Calculated properties

When FrAs2 in C2/m is calculated with HSE06, the computed band gap is 0.99 eV. We ran HSE06 on BaAg2BiSb in P4/nmm and found that its computed band gap is 0.00 eV. When BiCu(PO4)2 in P21/m is calculated with HSE06, the computed band gap is 0.80 eV. When CrTiS4 in P2/m is calculated with HSE06, the computed band gap is 0.00 eV. When PtSc6O12 in R-3 is calculated with HSE06, the computed band gap is 0.67 eV. When HfNi9Zn2 in P4/mmm is calculated with r2SCAN, the computed band gap is 0.00 eV. We ran HSE06 on CsPdH in Cmcm and found that its computed band gap is 2.19 eV. We ran HSE06 on ordered Mg0.5Zn0.5S in Cm and found that its computed band gap is 3.87 eV.